DFT results

At the r²SCAN level, a neutral In interstitial in Y6In2CO (space group Fm-3m) (30-atom cell, from the pure elements) shows an E_form of 3.74 eV.

At the GAM level, Al₃Rh₂Ru (space group P4/mmm, #123) shows an electronic density of states near the Fermi level (within about 0.4 eV) of 0.337 states/eV per atom.

At the HSE06 level, a (110)-oriented AlTi₂Zn surface (space group P4/mmm, #123) (film 7.9 angstroms in thickness) shows an electronic density of states near the Fermi level (within about 0.2 eV) of 0.786 states/eV per atom.

At the PBEsol level, a (101)-oriented Hf₄In₅Mg surface (space group P4/mmm, #123) (film 6.1 angstroms in thickness) shows an E_surf of 1.50 J m-2.